Computed values

an isolated Fe atom on a single MoSe2 layer was studied in rev-vdW-DF2 (remark: the same calculation in r2SCAN+rVV10 missed its lab check on metal adatoms), where its energy of adsorption from the free atom (negative for stable adsorption) equals -1.849 eV.
Within r2SCAN+rVV10, a P adatom on W(211) (remark: not checked against measurements; the program warned about an electronic state; the slab's magnetism may be an artefact) is found to have an energy of adsorption from the free atom (negative for stable adsorption) of -6.231 eV.
Within DFT-PBEsol, a single Hf adatom on Si(100)-(2×1), with one Cl on each dimer atom (remark: the same calculation in r2SCAN+rVV10 missed its lab check on metal adatoms; the adatom is metastable, as it's lower once it enters or rearranges the surface; it lies within the top layers, so is no ordinary adatom) is found to have an energy of adsorption from the free atom (negative for stable adsorption) of -5.073 eV.
a Ge adatom on Al(110) was studied in r2SCAN+rVV10 (remark: not checked against measurements), where its energy of adsorption from the free atom (negative for stable adsorption) equals -4.614 eV.
a single Rh atom adsorbed on monolayer 1T-ZrS2 was studied in r2SCAN+rVV10 (remark: this method missed its lab check on metal adatoms), where its energy of adsorption from the free atom (negative for stable adsorption) equals -4.526 eV.